DFT results

LaYMn2Al6 (Fm-3m)
functional: r2SCAN
density of states within about 0.2 eV of the Fermi level: 0.319 states/eV per atom
shear modulus (Hill average): 54.73 GPa
Young's modulus (Hill average): 137.3 GPa
elastic constant C11: 250.7 GPa
elastic constant C12: 14.39 GPa
elastic constant C44: 30.79 GPa

Bi1 C2 La6 Sb1 (Fm-3m)
functional: HSE06
density of states within about 0.2 eV of the Fermi level: 0.595 states/eV per atom
shear modulus (Hill average): 43.39 GPa
Young's modulus (Hill average): 107.0 GPa
elastic constant C11: 141.0 GPa
elastic constant C12: 29.46 GPa
elastic constant C44: 36.66 GPa

Zr6CrSb2 (P-62m), -1.5% uniaxial strain along [1-100]
functional: PBEsol
density of states within about 0.2 eV of the Fermi level: 0.882 states/eV per atom
energy relative to the unstrained cell: 1.678 meV/atom
uniaxial stress, positive in tension: -1.758 GPa

W, -2.25% uniaxial strain along [111], other dimensions held
functional: SCAN+rVV10
density of states within about 0.2 eV of the Fermi level: 0.420 states/eV per atom
mean Fermi velocity: 8.888 10⁵ m/s
uniaxial stress, positive in tension: -13.47 GPa

GaB2As2Sb (Imm2), +1% biaxial strain in the (100) plane, other dimensions held
functional: HSE06
density of states within about 0.2 eV of the Fermi level: 0.039 states/eV per atom

Cr2 N1 (I4_1/amd)
functional: LDA
density of states within about 0.2 eV of the Fermi level: 0.923 states/eV per atom

Pt1 Sn1 Zn1 (F-43m)
functional: AM05
density of states within about 0.2 eV of the Fermi level: 0.382 states/eV per atom
mean Fermi velocity: 10.83 10⁵ m/s

As1 In2 Ni3 (R-3m), on the lattice of Mg2Ni3As
functional: r2SCAN
density of states within about 0.2 eV of the Fermi level: 0.442 states/eV per atom

Co1 Ir2 W1 (Cmcm)
functional: PBEsol
density of states within about 0.2 eV of the Fermi level: 0.826 states/eV per atom

C4 Hf1 Mo1 Si2 (P3m1)
functional: r2SCAN+SOC
density of states within about 0.2 eV of the Fermi level: 0.253 states/eV per atom

Al5 Ni4 Ru1 (P4/mmm)
functional: OFR2
density of states within about 0.2 eV of the Fermi level: 0.475 states/eV per atom

Ir1 Sb2 Zr6 (P-62m), -2.4% biaxial strain in the (0001) plane
functional: PBEsol
density of states within about 0.2 eV of the Fermi level: 0.955 states/eV per atom
energy relative to the unstrained cell: 17.88 meV/atom
mean in-plane stress, positive in tension: -5.439 GPa